Calculated properties

When Ge3Si [R3m] is calculated with DFT-PBEsol (remark: doubtful), the electron effective mass m* is 0.04 m_e.